First-principles data

When MnGa2S4 (P-3m1) is calculated with r2SCAN+rVV10 (remark: not the ground state), the elastic stiffness coefficient c44 is 13.16 GPa, the largest atomic spin magnetic moment is 4.422 Bohr magnetons and the Hill-averaged Poisson ratio is 0.265.
We ran DFT (PBEsol) on CsNa2As (Fm-3m) and found that its elastic stiffness coefficient c44 is 0.72 GPa.
When La2FeIr4Ge3 (P-4m2) is calculated with PET-OMat-S (machine-learned potential) (remark: not the ground state), the elastic stiffness coefficient c44 is 54.06 GPa, the Hill-averaged Poisson ratio is 0.338, the polycrystalline P-wave velocity is 4.221 km s⁻¹, the polycrystalline transverse sound velocity is 2.087 km s⁻¹ and the Debye temperature from elastic constants is 262.7 K.
We ran HSE06 hybrid DFT on MnIrCoGe (F-43m) and found that its elastic stiffness coefficient c44 is 106.4 GPa, its largest atomic spin magnetic moment is 3.873 Bohr magnetons, its Hill-averaged Poisson ratio is 0.317, its polycrystalline P-wave velocity is 4.872 km s⁻¹, its polycrystalline transverse sound velocity is 2.523 km s⁻¹ and its Debye temperature from elastic constants is 355.1 K.